{"formula": "Al3InO6", "sg": "Pc", "xc": "DFT-PBEsol", "mean atomic volume [Å³ per atom]": 9.2}
{"formula": "Ga2AsN", "sg": "P-4m2", "xc": "r²SCAN+D4", "Debye characteristic temperature from elastic data [K]": 432.6}
{"formula": "HfSTe", "sg": "P3m1", "case": "freestanding sheet, 1 layer", "xc": "DFT (LDA)", "remark": "doubtful", "workfunction [eV]": 5.14}
{"formula": "MoZrN2", "sg": "P-6m2", "case": "(11-20)-oriented surface, 8.8 Å film", "xc": "DFT (LDA)", "workfunction [eV]": 4.06}